Relaxed structures from a DFT study of these cases:
- an O vacancy with added N near the interface of amorphous HfO2 on amorphous Al2O3
- an O vacancy near the interface of amorphous HfO2 on amorphous Al2O3

They can include metastable forms and reference structures, such as a clean host or a free molecule. Learned potentials proposed many of the starting structures, and made any amorphous part.

A periodic cell (Al52Hf40NO157, charge +2, net moment 1 μB), relaxed in r2SCAN:
250
Lattice="11 0 0 0 11 0 0 0 23.3476" pbc="T T T"
Al 7.768 5.756 0.006
Al 3.291 7.187 0.036
O 0.729 4.538 0.151
Hf 0.039 6.59 0.217
Hf 4.664 2.298 0.448
Hf 1.18 9.52 0.357
O 9.643 3.117 0.522
O 3.742 5.474 0.541
O 2.399 0.192 0.566
O 7.125 7.279 0.662
Hf 8.159 1.859 0.801
Hf 4.511 10.01 1.001
O 10.082 8.29 1.129
Hf 8.078 8.969 1.054
O 1.731 7.623 1.187
O 4.41 7.85 1.346
O 8.594 0.009 1.499
O 7.463 4.987 1.603
O 0.945 1.956 1.671
Hf 5.348 5.835 1.85
O 6.326 9.842 1.786
O 4.415 1.149 2.022
O 5.051 3.769 1.96
O 10.181 5.7 2.028
Hf 0.053 3.793 2.131
O 0.893 9.866 2.383
Hf 2.32 0.735 2.739
O 7.079 1.796 2.662
O 3.449 9.957 2.713
O 1.659 4.425 2.989
Hf 2.893 8.028 3.101
Hf 10.67 8.305 3.138
O 8.455 9.029 3.157
Hf 8.441 5.301 3.323
O 3.917 6.317 3.339
Hf 7.401 10.899 3.338
O 9.543 3.524 3.55
O 6.606 6.479 3.525
Hf 5.272 2.648 3.665
O 1.194 7.157 3.713
O 3.438 1.872 4.101
O 9.433 6.984 4.224
O 1.221 0.883 4.426
O 7.083 4.021 4.365
O 8.938 0.578 4.516
Hf 2.576 5.17 4.535
O 4.503 4.271 4.571
Hf 7.475 7.97 4.748
O 6.35 9.768 4.706
Hf 8.372 2.544 5.048
O 3.201 8.454 5.046
O 10.787 9.153 4.981
O 6.436 1.634 5.223
Hf 10.738 0.113 5.464
O 1.843 3.551 5.523
Hf 5.772 5.578 5.566
O 7.778 6.087 5.789
O 5.733 7.588 5.855
O 4.171 0.295 6.048
Hf 2.596 1.647 6.027
Hf 4.652 9.329 6.005
O 1.387 6.105 6.055
Hf 10.527 7.235 6.125
O 10.275 2.103 6.194
O 10.08 5.173 6.211
O 8.566 8.667 6.25
O 3.866 5.667 6.621
O 1.407 0.051 6.808
O 4.272 2.827 6.822
O 8.144 3.239 6.921
Hf 0.675 4.202 7.018
Hf 5.627 1.323 7.213
O 0.92 8.222 7.378
O 9.89 10.674 7.408
O 6.302 5.051 7.505
Hf 8.413 5.161 7.54
O 7.697 0.905 7.641
Hf 2.627 6.997 7.615
Hf 7.926 9.903 7.617
O 5.879 10.176 7.654
O 1.645 2.508 7.808
O 9.542 7.002 7.924
O 3.732 8.738 7.88
Hf 9.427 1.87 8.068
Hf 4.632 4.205 8.257
Hf 0.666 9.992 8.337
O 1.517 5.432 8.437
O 10.114 3.863 8.459
O 3.894 0.887 8.574
O 5.857 2.679 8.908
O 4.053 6.001 9.233
O 0.007 0.9 9.305
O 8.44 9.318 9.409
Hf 4.36 10.093 9.396
Hf 2.268 1.742 9.575
O 3.218 3.609 9.695
O 8.454 5.479 9.681
O 2.151 10.426 9.694
Hf 9.48 7.419 9.894
O 5.833 8.545 9.991
O 0.019 8.793 9.982
O 8.895 2.282 10.07
O 2.314 7.389 10.129
O 5.999 0.107 10.31
Hf 2.158 5.281 10.313
O 0.804 3.722 10.545
Hf 9.696 4.101 10.515
Hf 4.462 7.32 10.74
O 10.786 6.085 10.829
Hf 5.631 2.154 10.895
Hf 7.263 9.745 11.049
Hf 10.277 0.882 11.198
O 3.793 1.446 11.168
O 3.706 9.156 11.205
Hf 1.603 9.067 11.361
O 1.368 1.433 11.515
O 5.348 3.99 11.45
O 8.31 7.875 11.506
O 8.454 0.212 11.89
O 3.435 5.865 12.069
O 5.899 6.659 12.128
Al 0.964 3.102 12.228
O 10.983 10.253 12.171
O 10.254 2.582 12.288
Al 0.015 6.246 12.571
Al 2.831 1.149 12.659
O 6.578 1.856 12.72
N 8.98 4.968 12.703
Al 5.186 5.145 12.712
O 1.26 7.467 12.724
Al 7.253 7.481 12.871
O 0.92 4.794 12.969
O 6.761 9.223 12.986
O 2.198 10.412 13.134
O 9.333 6.222 13.245
O 2.317 2.822 13.37
Al 8.126 1.051 13.482
O 4.279 0.598 13.631
Al 2.673 6.643 13.574
O 6.414 4.389 13.935
O 3.597 8.126 13.938
Al 0.359 10.535 13.944
Al 5.633 1.511 14.198
Al 8.118 4.185 14.205
Al 3.602 9.977 14.243
O 9.595 0.249 14.383
O 8.623 2.546 14.369
O 4.475 5.706 14.375
O 6.933 0.416 14.715
Al 1.574 4.067 14.652
O 6.819 7.284 14.661
Al 6.79 9.675 14.714
O 0.854 1.123 14.839
O 0.342 9.156 14.937
Al 10.255 2.047 15.035
O 2.034 5.814 15.05
Al 4.906 7.488 14.989
O 10.842 3.807 15.22
Al 5.328 4.443 15.333
O 5.151 9.39 15.308
O 5.193 2.648 15.542
O 8.22 9.186 15.643
O 8.377 5.059 15.757
O 3.125 10.815 15.76
Al 8.185 7.393 15.94
Al 2.194 1.317 16.011
O 2.387 3.17 15.979
O 9.916 7.013 16.155
Al 9.216 10.63 16.235
Al 10.217 5.131 16.385
Al 0.074 8.39 16.422
O 9.839 1.401 16.603
O 4.294 7.176 16.604
Al 2.273 6.218 16.819
O 5.83 4.874 16.965
Al 4.28 10.264 17.056
O 1.608 7.844 17.19
Al 5.522 2.273 17.319
O 0.702 5.444 17.294
Al 7.63 4.69 17.401
O 10.364 9.787 17.375
O 7.226 2.857 17.468
O 7.306 7.094 17.459
O 8 0.086 17.576
O 5.358 0.588 17.585
O 2.516 1.519 17.722
Al 8.571 1.754 17.692
Al 2.507 3.348 17.792
Al 5.547 7.536 17.793
O 9.52 4.404 17.925
O 3.172 5.109 17.901
O 5.46 9.241 17.974
O 2.89 10.05 18.2
O 4.399 3.114 18.475
Al 4.868 4.929 18.53
Al 6.724 10.367 18.588
Al 2.045 8.639 18.694
O 1.108 3.514 18.921
Al 0.14 5.042 19.003
O 7.579 5.163 19.136
Al 10.613 10.401 19.08
O 5.239 6.565 19.187
Al 2.636 0.498 19.257
O 9.167 2.125 19.262
Al 7.958 7.03 19.277
O 7.566 8.932 19.414
O 0.804 0.627 19.491
O 9.674 6.92 19.469
O 0.555 8.997 19.565
Al 8.78 3.903 19.673
O 1.086 6.28 19.922
O 2.986 7.96 19.986
O 6.677 0.47 20.102
Al 0.916 2.284 20.181
O 2.678 1.993 20.292
O 5.305 4.448 20.322
O 9.418 10.783 20.327
Al 3.91 3.206 20.441
Al 10.952 7.579 20.419
O 3.749 10.667 20.53
Al 8.235 1.304 20.571
O 10.257 4.306 20.557
Al 2.644 6.337 20.789
O 7.804 3.079 20.927
Al 5.697 6.133 21.004
O 7.213 7.067 20.982
O 2.926 4.554 21.129
Al 7.22 8.817 21.142
Al 3.947 8.918 21.159
Al 5.253 0.33 21.263
O 5.022 2.263 21.458
O 5.631 9.419 21.539
Al 6.337 3.527 21.679
O 4.292 7 21.73
O 0.429 2.432 21.902
O 0.052 8.111 22.13
Al 9.571 10.622 22.068
O 8.507 1.012 22.321
Al 10.357 3.903 22.353
O 6.38 5.149 22.43
O 1.914 6.378 22.439
O 8.377 9.336 22.402
O 9.424 5.575 22.732
O 3.097 9.001 22.804
Al 2.484 4.589 22.914
O 0.089 10.968 22.859
O 5.143 0.409 23.046
O 2.795 2.821 23.238
Al 1.314 1.571 23.273
O 6.596 2.742 23.323

A periodic cell (Al52Hf40NO157, net moment 1 μB), relaxed in r2SCAN:
250
Lattice="11 0 0 0 11 0 0 0 23.3476" pbc="T T T"
Al 3.329 7.172 0.023
O 0.754 4.533 0.15
Hf 0.065 6.58 0.224
Hf 1.196 9.509 0.338
Hf 4.697 2.307 0.446
O 2.413 0.186 0.543
O 9.661 3.114 0.506
O 3.769 5.463 0.539
O 7.141 7.284 0.641
Hf 8.175 1.856 0.777
Hf 8.086 8.973 1.026
Hf 4.517 10.008 0.97
O 10.082 8.277 1.124
O 1.747 7.617 1.186
O 4.428 7.837 1.346
O 8.605 0.013 1.478
O 7.474 5.003 1.597
O 0.966 1.961 1.666
O 6.334 9.843 1.754
Hf 5.36 5.844 1.869
O 4.414 1.159 2.016
O 5.066 3.776 1.973
O 10.195 5.694 2.028
Hf 0.051 3.797 2.141
O 0.89 9.864 2.365
O 7.066 1.789 2.64
Hf 2.324 0.738 2.739
O 3.443 9.957 2.661
O 1.642 4.442 3.018
Hf 2.883 8.035 3.091
Hf 10.65 8.328 3.137
O 8.446 9.041 3.139
Hf 8.429 5.308 3.336
Hf 7.391 10.898 3.319
O 3.902 6.325 3.362
O 9.528 3.52 3.537
O 6.59 6.496 3.5
Hf 5.267 2.655 3.68
O 1.173 7.179 3.74
O 3.428 1.88 4.103
O 9.41 7.003 4.211
O 7.064 4.022 4.343
O 1.202 0.9 4.41
O 8.91 0.581 4.517
O 4.473 4.271 4.6
Hf 2.555 5.186 4.575
Hf 7.444 7.988 4.741
O 6.315 9.787 4.672
O 3.184 8.561 4.988
O 10.764 9.178 4.976
Hf 8.347 2.547 5.058
O 6.412 1.655 5.245
Hf 10.722 0.142 5.473
O 1.816 3.569 5.54
Hf 5.709 5.597 5.603
O 7.724 6.098 5.75
O 5.689 7.611 5.836
Hf 2.576 1.673 6.045
Hf 4.619 9.362 6.024
O 4.152 0.335 6.066
O 10.072 5.178 6.135
O 1.384 6.124 6.109
Hf 10.571 7.248 6.098
O 10.232 2.107 6.208
O 8.512 8.706 6.232
O 3.825 5.699 6.67
O 1.387 0.085 6.799
O 4.224 2.859 6.888
O 8.097 3.254 6.904
Hf 0.642 4.227 7.049
Hf 5.591 1.359 7.276
O 0.918 8.259 7.39
O 9.873 10.71 7.398
O 6.253 5.042 7.497
Hf 8.391 5.182 7.47
Hf 7.902 9.967 7.597
O 5.864 10.214 7.641
O 7.674 0.97 7.736
O 1.598 2.521 7.824
Hf 2.587 7.008 7.755
O 9.556 7.003 7.844
O 3.709 8.762 7.884
Hf 9.429 1.904 8.121
Hf 4.583 4.238 8.346
O 10.046 3.898 8.402
Hf 0.647 10.036 8.361
O 1.449 5.419 8.504
O 3.881 0.892 8.595
O 5.802 2.712 8.978
O 10.971 0.916 9.338
O 4.048 6.04 9.268
O 8.395 9.365 9.362
Hf 4.321 10.084 9.451
Hf 2.257 1.75 9.595
O 8.329 5.561 9.552
O 2.128 10.446 9.702
O 3.072 3.665 9.775
Hf 9.44 7.483 9.819
O 5.766 8.566 10.01
O 10.962 8.856 9.954
O 2.213 7.386 10.063
O 8.947 2.345 10.18
O 5.962 0.107 10.33
Hf 9.524 4.272 10.498
Hf 1.971 5.324 10.454
O 0.565 3.774 10.675
Hf 4.442 7.297 10.815
O 10.621 6.178 10.856
Hf 5.613 2.132 10.974
Hf 7.242 9.722 11.065
O 3.776 1.435 11.19
O 3.62 9.11 11.216
Hf 10.262 0.935 11.286
O 8.223 7.843 11.346
Hf 1.497 9.02 11.397
O 1.368 1.512 11.489
O 5.293 3.988 11.484
O 8.428 0.229 11.895
O 3.317 5.934 12.063
O 5.917 6.668 12.159
O 10.944 10.266 12.163
Al 0.893 3.162 12.325
N 9.197 4.679 12.572
Al 2.778 1.177 12.68
Al 10.494 6.181 12.736
O 0.954 7.47 12.684
O 6.523 1.798 12.777
O 10.419 2.283 12.803
Al 5.281 5.136 12.764
Al 7.409 7.423 12.909
O 0.932 4.942 12.991
O 6.835 9.177 12.97
O 2.151 10.398 13.095
O 2.306 2.883 13.375
Al 8.085 0.973 13.549
Al 2.341 6.625 13.492
O 4.191 0.599 13.668
O 8.984 6.923 13.689
O 6.573 4.438 13.903
O 3.416 8.041 13.922
Al 0.344 10.519 13.953
Al 8.294 4.186 14.116
Al 3.508 9.93 14.242
Al 5.608 1.395 14.251
O 9.578 0.168 14.388
O 4.524 5.574 14.38
O 8.528 2.49 14.451
O 6.884 0.259 14.723
Al 1.619 4.081 14.685
O 6.636 7.392 14.721
Al 6.761 9.465 14.745
O 0.889 1.082 14.821
Al 10.271 2.028 14.866
Al 4.775 7.388 14.915
O 0.425 9.161 14.971
O 2.065 5.812 15.081
O 10.873 3.811 15.198
O 5.026 9.365 15.237
Al 5.481 4.393 15.297
O 5.277 2.615 15.545
Al 8.374 7.228 15.602
O 8.27 9.099 15.642
O 8.468 5.09 15.712
O 3.076 10.78 15.778
Al 2.173 1.288 16.029
O 2.408 3.14 15.992
O 10.065 6.963 16.211
Al 9.233 10.583 16.2
Al 10.321 5.123 16.394
Al 0.129 8.376 16.442
O 9.906 1.403 16.515
O 4.257 7.113 16.586
Al 2.388 6.222 16.831
O 5.871 4.875 16.945
Al 4.324 10.205 16.973
O 1.654 7.822 17.222
Al 5.61 2.25 17.321
O 0.822 5.376 17.315
Al 7.685 4.845 17.376
O 7.446 6.942 17.358
O 10.403 9.781 17.381
O 8.045 0.112 17.536
O 7.293 2.898 17.478
O 5.391 0.549 17.56
Al 8.652 1.784 17.607
Al 5.668 7.447 17.641
O 2.538 1.506 17.737
Al 2.533 3.342 17.788
O 5.575 9.171 17.799
O 9.588 4.447 17.939
O 3.227 5.083 17.96
O 2.993 10.02 18.209
O 4.467 3.079 18.474
Al 4.933 4.909 18.514
Al 6.755 10.353 18.495
Al 2.108 8.632 18.696
O 1.155 3.483 18.956
Al 0.195 5.01 19.002
O 5.338 6.571 19.118
Al 10.656 10.384 19.066
Al 2.697 0.475 19.243
O 9.225 2.107 19.215
O 7.623 5.163 19.159
Al 8.004 7.037 19.222
O 7.584 8.929 19.352
O 0.859 0.591 19.507
O 9.703 6.971 19.499
Al 8.81 3.882 19.627
O 0.622 8.997 19.577
O 1.108 6.256 19.947
O 3.029 7.93 19.989
O 6.707 0.434 20.066
Al 0.971 2.242 20.188
O 2.732 1.961 20.305
O 5.323 4.46 20.307
O 9.454 10.769 20.31
Al 3.95 3.195 20.412
Al 0.001 7.583 20.425
Al 8.264 1.286 20.508
O 3.792 10.642 20.534
O 10.267 4.294 20.557
Al 2.681 6.307 20.78
O 7.813 3.044 20.864
Al 5.762 6.143 20.951
O 7.261 7.09 20.955
O 2.958 4.528 21.135
Al 7.262 8.834 21.087
Al 5.296 0.322 21.247
Al 3.998 8.893 21.15
O 5.064 2.261 21.44
O 5.675 9.413 21.546
Al 6.374 3.527 21.643
O 4.346 6.982 21.716
O 0.467 2.423 21.902
O 0.109 8.118 22.145
Al 9.589 10.634 22.053
O 8.522 1.022 22.287
Al 10.385 3.899 22.338
O 6.444 5.149 22.38
O 1.954 6.367 22.437
O 8.405 9.342 22.378
O 9.454 5.58 22.735
O 3.133 8.984 22.797
Al 2.511 4.58 22.91
O 0.098 10.965 22.864
O 5.169 0.42 23.036
O 2.824 2.816 23.248
Al 1.343 1.571 23.274
O 6.623 2.763 23.308
Al 7.791 5.762 23.342

A periodic cell (Al52Hf40NO157, charge +3), relaxed in r2SCAN:
250
Lattice="11 0 0 0 11 0 0 0 23.3476" pbc="T T T"
Al 3.334 7.144 0.041
O 0.772 4.5 0.154
Hf 0.082 6.538 0.235
Hf 1.22 9.482 0.325
Hf 4.712 2.283 0.445
O 2.452 0.154 0.536
O 9.69 3.082 0.526
O 3.779 5.438 0.561
O 7.122 7.247 0.637
Hf 8.193 1.842 0.821
Hf 4.548 9.979 0.969
O 10.075 8.204 1.149
Hf 8.101 8.919 1.087
O 1.748 7.601 1.22
O 4.445 7.799 1.353
O 8.601 10.973 1.484
O 7.529 4.976 1.583
O 0.99 1.908 1.666
Hf 5.434 5.801 1.8
O 6.34 9.79 1.81
O 4.453 1.122 2.012
O 5.108 3.737 1.97
O 10.245 5.647 2.042
Hf 0.089 3.736 2.121
O 0.907 9.855 2.355
Hf 2.34 0.667 2.712
O 7.125 1.766 2.7
O 3.474 9.906 2.666
O 1.717 4.378 2.95
Hf 2.983 7.969 3.083
Hf 10.767 8.248 3.1
O 8.49 9.025 3.165
Hf 8.491 5.268 3.321
Hf 7.412 10.854 3.332
O 4.031 6.273 3.405
O 9.563 3.463 3.524
O 6.648 6.469 3.472
Hf 5.292 2.586 3.652
O 1.281 7.096 3.728
O 3.485 1.739 4.107
O 9.479 6.972 4.171
O 7.087 3.978 4.335
O 1.221 0.836 4.397
O 8.945 0.525 4.531
Hf 2.595 5.128 4.497
O 4.485 4.169 4.583
Hf 7.516 7.96 4.721
O 6.381 9.756 4.735
Hf 8.384 2.492 5.015
O 3.249 8.472 5.002
O 10.83 9.097 4.952
O 6.447 1.591 5.263
Hf 10.755 0.045 5.431
Hf 5.755 5.564 5.418
O 1.885 3.481 5.475
O 7.804 6.047 5.648
O 5.782 7.555 5.843
Hf 2.601 1.566 5.977
O 1.397 6.02 6.043
Hf 10.575 7.166 6.046
Hf 4.68 9.265 6.026
O 10.096 5.076 6.059
O 4.169 0.229 6.161
O 10.31 2.031 6.193
O 8.593 8.624 6.241
O 3.888 5.64 6.615
O 4.234 2.711 6.816
O 1.432 10.971 6.787
O 8.186 3.145 6.902
Hf 0.695 4.128 6.925
Hf 5.649 1.274 7.222
O 6.321 4.938 7.303
Hf 8.413 5.119 7.345
O 0.96 8.159 7.295
O 9.915 10.635 7.405
Hf 2.583 6.942 7.636
Hf 7.931 9.877 7.591
O 5.899 10.145 7.711
O 7.733 0.877 7.774
O 1.583 2.401 7.779
O 9.63 6.913 7.827
O 3.747 8.652 7.855
Hf 9.508 1.779 8.063
Hf 4.648 4.185 8.112
O 10.124 3.826 8.338
Hf 0.689 9.891 8.294
O 1.615 5.244 8.386
O 3.97 0.869 8.793
O 5.881 2.674 8.884
O 4.227 5.854 9.336
O 0.089 0.717 9.367
O 8.354 5.542 9.432
O 8.367 9.284 9.39
Hf 4.304 9.932 9.436
Hf 2.16 1.58 9.518
O 3.289 3.396 9.552
O 2.158 10.306 9.682
Hf 9.375 7.419 9.825
O 2.243 7.229 9.873
O 10.997 8.661 9.884
O 5.781 8.473 10.012
O 9.277 2.231 10.202
Hf 9.672 4.213 10.233
Hf 2.382 5.134 10.243
O 5.739 0.021 10.559
O 0.832 3.821 10.63
Hf 5.18 2.071 10.704
Hf 4.557 7.141 10.871
O 10.402 6.071 11.004
Hf 7.159 9.654 11.087
O 3.609 8.922 11.223
Hf 10.222 0.59 11.263
O 3.344 1.448 11.264
Hf 1.533 8.748 11.309
O 4.948 3.906 11.432
N 7.813 4.186 11.466
O 8.312 7.877 11.487
O 8.271 0.229 11.737
O 0.895 1.579 11.884
O 3.163 5.992 12
O 6.105 6.481 12.075
O -0.001 9.961 12.12
Al 1.028 3.297 12.279
O 8.762 4.178 12.289
Al 6.102 4.73 12.321
O 6.463 2.08 12.559
Al 10.684 6.248 12.759
O 1.083 7.372 12.817
Al 2.643 1.231 12.865
Al 7.457 7.346 12.995
O 6.793 9.104 13.013
Al 8.065 1.329 13.234
O 0.411 4.667 13.167
O 2.097 10.489 13.254
O 2.315 3.008 13.423
O 9.895 0.905 13.472
O 9.003 6.273 13.53
O 4.214 0.687 13.649
Al 2.754 6.604 13.645
Al 0.348 10.685 13.868
O 6.671 4.592 13.965
O 3.52 8.198 14.001
Al 5.612 1.613 14.098
O 8.669 2.817 14.219
Al 8.42 4.588 14.232
Al 3.57 10.034 14.277
O 4.417 5.856 14.436
O 7.006 0.519 14.469
Al 6.799 9.765 14.67
Al 1.498 4.08 14.789
O 6.76 7.293 14.761
O 0.865 1.224 14.901
Al 10.228 2.127 14.928
Al 4.898 7.55 15.023
O 1.959 5.816 15.07
Al 5.388 4.622 15.208
O 10.762 9.677 15.189
O 5.156 9.504 15.287
O 5.234 2.818 15.378
O 10.795 3.813 15.435
O 8.178 9.214 15.633
O 3.052 10.807 15.795
O 8.44 5.217 15.904
O 2.392 3.178 16.041
Al 8.179 7.372 15.954
Al 2.18 1.329 16.1
O 9.967 7.114 16.194
O 9.574 1.203 16.266
Al 9.287 10.413 16.392
Al 10.254 5.229 16.526
Al 0.066 8.486 16.489
O 4.296 7.315 16.677
Al 2.309 6.278 16.831
O 5.856 4.908 16.925
Al 4.333 10.316 17.026
O 1.636 7.947 17.131
Al 5.515 2.39 17.161
O 5.325 0.718 17.328
O 7.256 2.865 17.359
Al 7.626 4.675 17.414
O 0.749 5.541 17.384
O 7.348 7.171 17.524
Al 8.505 1.657 17.583
O 10.363 9.713 17.629
O 8.02 10.975 17.648
O 2.511 1.538 17.791
Al 2.568 3.377 17.828
Al 5.592 7.613 17.839
O 3.206 5.171 17.914
O 9.611 4.412 18.004
O 5.521 9.332 18.022
O 2.967 10.072 18.224
O 4.428 3.158 18.429
Al 4.905 4.973 18.503
Al 2.121 8.656 18.696
Al 6.855 10.255 18.721
O 1.186 3.541 18.967
O 9.136 2.065 19.145
Al 0.187 5.041 19.067
O 7.622 5.134 19.134
O 5.322 6.582 19.208
Al 10.702 10.38 19.249
Al 2.698 0.497 19.294
Al 8.007 6.989 19.319
O 9.726 6.912 19.536
O 7.626 8.861 19.536
O 0.865 0.634 19.57
Al 8.843 3.851 19.634
O 0.687 8.991 19.678
O 1.126 6.262 19.994
O 3.072 7.917 19.954
O 6.711 0.437 20.113
Al 1.01 2.303 20.216
O 2.764 1.989 20.321
O 5.369 4.432 20.3
Al 3.99 3.206 20.431
O 9.456 10.783 20.402
Al 0.015 7.57 20.473
Al 8.28 1.281 20.552
O 10.299 4.234 20.572
O 3.797 10.64 20.566
Al 2.702 6.313 20.803
O 7.869 3.05 20.907
Al 5.732 6.092 21.016
O 2.996 4.535 21.143
O 7.278 6.98 21.058
Al 7.255 8.725 21.25
Al 3.995 8.884 21.159
Al 5.301 0.31 21.279
O 5.088 2.246 21.456
O 5.671 9.375 21.59
Al 6.405 3.492 21.675
O 4.333 6.968 21.742
O 0.488 2.405 21.922
Al 9.57 10.633 22.148
O 0.119 8.104 22.185
O 8.504 1.015 22.333
Al 10.399 3.862 22.359
O 6.383 5.099 22.46
O 1.962 6.347 22.461
O 8.422 9.306 22.453
O 9.472 5.546 22.731
O 3.136 8.953 22.806
Al 2.529 4.554 22.922
O 0.111 10.954 22.896
O 5.211 0.396 23.056
O 2.841 2.791 23.246
Al 1.366 1.536 23.272
O 6.648 2.726 23.334
Al 7.805 5.742 23.312
